Computed values

tetragonal HfSiO₄ in I4₁/amd, phosphorus atom occupying a silicon lattice site (PSi), net magnetization 1 μB (q = 0), 0 μB (q = -1) / HISS (remark: one charge is never the lowest (negative U); it has rearranged away from the named sites) / mass-weighted displacement ΔQ between charge states 0 and -1 7.64 amu^½ Å / largest shift in atomic position between the relaxed 0 and -1 charge states 0.97 Å
reaction of the HF₂⁻ anion with In(OH)F(H₂O)–NHIn(OH)₂(H₂O) (model compound for InN) that cleaves the In–N linkage in water, pathway with the entering group first bound to the metal, at 1 M etchant with 3 more explicit waters / LC-ωPBE-D3(BJ)/SMD//B3LYP-D4 (remark: this method missed its lab check; the metal has fewer neighbors than in many solids, so may react far more easily than its film; the metal may hold too few waters; ωB97M-V's barriers on metals are below measured ones; forms with a further bridge, which can be much lower, were left out) / Gibbs free energy of activation ΔG‡ at 25 °C for the greatest climb from the reactants or any previously reached minimum 73.6 kJ/mol / per-bond log10 TST rate (rate in s⁻¹) for 1 M etchant at T = 25 °C -0.1
the reaction Ir(Me-amd)* → Ir* + Me-amd* on Ir(111), Me-amd: N,N'-dimethylacetamidinate / harmonic transition-state theory on RPBE//rev-vdW-DF2 / log10(k_f/s⁻¹) at 200 °C -2.4 / log10(k_f/s⁻¹) at 300 °C -0.1 / log10(k_f/s⁻¹) at 400 °C 1.6 / log10 of the backward rate constant in site⁻¹ s⁻¹ at 300 °C and unit coverages 8.6
gaseous VEtCl3, name: trichloro(ethyl)vanadium / binary-encounter-Bethe (BEB) theory on Hartree-Fock orbitals with an ωB97M-V threshold (remark: not checked against measurements; Hartree-Fock's electronic state may differ from DFT's) / total ionisation cross section σ_ion for 70 eV electrons 17.3 Å² / total ionisation cross section σ_ion for 100 eV electrons 16.9 Å² / total ionisation cross section σ_ion for 200 eV electrons 13.4 Å² / total ionisation cross section σ_ion for 500 eV electrons 7.89 Å² / total ionisation cross section σ_ion for 1000 eV electrons 4.79 Å²
Al-substituted wurtzite Ga₀.₇₅Sc₀.₂₅N (50% cation-site substitution), zero stress, one Al₂₄Sc₁₂Ga₁₂N₄₈ SQS supercell, coherent switching path through the planar layered-hexagonal structure / r²SCAN+rVV10 / V_TS per cation 21.78 Å^3 / c/a ratio at the transition state 1.278 / computed VBM–CBM gap (at the transition state) 2.42 eV
Y₂O₃(111) (bixbyite, fluorinated, F coverage 9.3 nm⁻²), surface F atom (bonded to 3 Y; 0.3 Å below the surface's top heavy atom; one of 15 alike) / r²SCAN ΔSCF on r²SCAN+rVV10 geometries (remark: its lab check passed, but had no case like this; one of several forms of this termination) / F 1s photoelectron peak position on a vacuum-referenced binding-energy scale calibrated with one experimental line 689.66 eV
a-InGaZnO (In:Ga:Zn = 1:1:2), O atom (bonded to 1 In and 3 Zn; 3.28 Å from the defect) at an O vacancy (charge 0; the missing O was bonded to 2 In and 2 Zn; nearest metals Zn at 1.7 Å, In at 2.0 Å, In at 2.1 Å, Zn at 2.4 Å and In at 3.2 Å) / LAK on r²SCAN geometries (remark: such values missed their lab check; a learned potential made the glass) / ¹⁷O NMR quadrupolar coupling parameter C_Q 2.90 MHz
aqueous cleavage of the Si-H bond of Si(AsH2)(SiH3)(OH)-H (a cluster model of silicon with arsenic) by F⁻, microsolvated by 3 extra waters, 1 mol/L etchant, associative route / PBE0-D3(BJ)/SMD//B3LYP-D4 (remark: this method missed its lab check; the change with temperature is unreliable) / per-bond log10 TST rate (rate in s⁻¹) for 1 M etchant at T = 80 °C -1.5
gaseous W(CO)3(N2)⁻, doublet, anion of: tricarbonyl(dinitrogen)tungsten / ωB97X-D3(BJ) / Hirshfeld partial charge on tungsten 0.11 e / lowest carbonyl ligand Hirshfeld charge q(CO) -0.28 e / maximum Hirshfeld ligand charge q_max(CO) -0.27 e / Hirshfeld charge on the dinitrogen ligand -0.29 e / spin population (Hirshfeld) of the tungsten atom 0.29 / lowest CO ligand spin population (Hirshfeld) 0.00
otherwise bare GaN(10-10), reaction Cl* + H* → HCl(g) (recombinative desorption) at two bonded surface atoms (Ga-Cl and N-H), slab model with a 1.32 nm² lateral cell / rev-vdW-DF2//r²SCAN+rVV10 (remark: r2SCAN+rVV10 missed its lab check on barriers; no saddle was found) / ΔE‡ 2.89 eV
isolated neutral Ca–Mo atom pair, state: lowest found, energy reference: free atoms / scalar-relativistic r²SCAN (remark: not checked against measurements) / interaction energy at a separation of 0.6 Å 855.5 eV / interaction energy at a separation of 0.7 Å 517.2 eV / interaction energy at a separation of 0.8 Å 311.2 eV / interaction energy at a separation of 0.9 Å 189.3 eV / interaction energy at a separation of 1 Å 120.0 eV / interaction energy at a separation of 1.1 Å 77.10 eV
fluorinated α-Al2O3(0001), with 15.3 F per nm², reaction AlCl3* → Al vacancy + AlCl3(g) at a top Al atom (originally bonded to 3 O and 3 F), 1.37 nm² cell / r²SCAN+rVV10 (remark: not checked against measurements; a state may be metastable) / desorption energy of the volatile etch product 1.60 eV
monoclinic (P21/c) ZrO2 with Ge on 18.8% of the cation sites, stress-free, one quasi-random Zr26Ge6O64 cell / r2SCAN meta-GGA (remark: not checked against measurements; the monoclinic phase is strongly distorted) / pseudocubic lattice parameter, shortest axis 5.077 Å / intermediate pseudocubic lattice constant 5.094 Å / longest pseudocubic lattice parameter 5.398 Å
cubic Al in Fm-3m, freestanding 1.83-nm-thick (110)-oriented thin film, number of atomic layers N = 13 / r2SCAN meta-GGA / Fermi-level DOS per atom 0.393 states/(eV atom)
the gas-phase ligand exchange SiCl4 + Si2H6 → SiHCl3 + SiH3SiH2Cl / transition-state theory with Eckart tunneling on ωB97M-V//ωB97X-D3(BJ) (remark: not checked against measurements) / common logarithm of the limiting high-pressure reaction probability per collision at 100 °C -30.0 / common logarithm of the limiting high-pressure reaction probability per collision at 200 °C -24.6 / common logarithm of the limiting high-pressure reaction probability per collision at 300 °C -21.1 / common logarithm of the limiting high-pressure reaction probability per collision at 400 °C -18.7
Aurivillius-phase SrBi2Ta2O9 in Cmc21, Ga on Bi's site / DD-RSH-CAM (remark: a charge may not be stable; a lower state may be missing) / trap level E_t − E_v (0/-2) 4.21 eV / trap depth E_c − E_t (0/-2) 0.26 eV
diamond cubic Si in Fd-3m, substitutional magnesium (MgSi), net magnetization 2 μB (q = 0), 1 μB (q = -1) / HSE06 + one-dimensional multiphonon theory (remark: the spin is unsure; the carrier changes its orbital on the way; from an extrapolated curve; other routes probably dominate; such values missed their lab check badly, and real capture can be far faster) / direct multiphonon hole capture cross-section at room temperature, charge state -1 4.9e-17 cm² / direct multiphonon hole capture cross-section at 150 K, charge state -1 9e-18 cm² / direct multiphonon hole capture cross-section at 450 K, charge state -1 1.9e-16 cm² / hole capture coefficient C_p at room temperature by direct multiphonon capture, initial charge state -1 7.6e-10 cm³/s / activation energy of the hole capture cross section near 300 K for charge state -1 0.08 eV
polar dissociation of an isolated WHF₃ molecule to WF₃⁺ and H⁻ by electron impact / r²SCAN-D4//ωB97X-D3(BJ) (remark: not checked against measurements; a ground state's spin is unsure) / thermodynamic threshold (T = 0 K) 10.45 eV
dissociation of adsorbed Al(N(CH₃)₂)3F into adsorbed Al(N(CH₃)₂)3 and F on Al-terminated Al₃Ta(110) / harmonic transition-state theory on RPBE//rev-vdW-DF2 / log10(k_f/s⁻¹) at 200 °C 9.9 / log10(k_f/s⁻¹) at 300 °C 10.7 / log10(k_f/s⁻¹) at 400 °C 11.2 / log10 of the backward rate constant in site⁻¹ s⁻¹ at 300 °C and unit coverages 6.8
the reaction CH3C(C)CH2* → CH3C(C)CH* + H* on Al-terminated Al3Ti(110) / optB88-vdW//rev-vdW-DF2 (remark: not checked against measurements) / energy of reaction with all species adsorbed separately 0.09 eV
InGaZnO₄ with an amorphous structure, O atom (bonded to 1 In and 2 Ga; 3.37 Å from the defect) at interstitial H (charge -1; as a hydroxyl; nearest metals Zn at 2.2 Å, Ga at 2.2 Å, Ga at 2.6 Å, Zn at 2.8 Å and In at 3.1 Å) / r2SCAN meta-GGA (remark: not checked against measurements; a learned potential made the glass; metals trap two of the electrons, and in HSE06 such forms are almost never as stable as charge +1; includes a lasting rearrangement of the glass; without the cell's charged background, about 0.2 eV higher per unit of positive charge; with the core hole its sign may differ) / initial-state oxygen 1s core-electron binding energy minus its mean value in the film without defects -0.18 eV / initial-state oxygen 1s core-electron binding energy minus that of the same atom without the defect -0.21 eV
O vacancy decorated with NH near the interface of amorphous Al₂O₃ on amorphous InGaZn₄O₇, a-Al₂O₃ side of interface 1, d = 0.2 Å / HSE06 hybrid DFT (remark: one site in one model; the glass itself may hold the carrier; the passivant doesn't stay bonded at the defect; this method missed its lab check) / (+2/0) charge transition level above the VBM of amorphous InGaZn₄O₇ 0.92 eV
bare Mo(110) versus amorphous SiO2 with 4.1 OH per nm², initial uptake of bis(ethylbenzene)molybdenum after the inhibitor aniline (100 Pa; a full layer wherever it stays), precursor at 10 Pa / transition-state theory on optB88-vdW//r²SCAN+rVV10 (no better than guessing on published processes) (remark: r2SCAN+rVV10 missed its lab check on sticking probabilities; first steps on ideal surfaces, not a film's selectivity; one patch of a glass that a learned potential made; the limits are for a further step that takes 1 s or no time; the slab has a lower form; this approach missed its lab check on selectivity; uptake on Mo(110) is rough; uptake on SiO2 is rough) / lower bound on log10(r_uptake on Mo(110) / r_uptake on SiO₂) at 150 °C -20.0 / lower bound on log10(r_uptake on Mo(110) / r_uptake on SiO₂) at 250 °C -15.3 / lower bound on log10(r_uptake on Mo(110) / r_uptake on SiO₂) at 350 °C -12.9 / upper limit of log10 of the uptake rate on Mo(110) over that on SiO₂ at 150 °C -16.8 / upper limit of log10 of the uptake rate on Mo(110) over that on SiO₂ at 250 °C -11.0 / upper limit of log10 of the uptake rate on Mo(110) over that on SiO₂ at 350 °C -7.1
an O vacancy in amorphous In-Zn oxide (In:Zn = 1:5), 150-atom sample no. 2 / HISS (remark: a learned potential made the glass; not checked against measurements) / E_C − ε(+2/0) with each charge state at its lowest-energy site -0.32 eV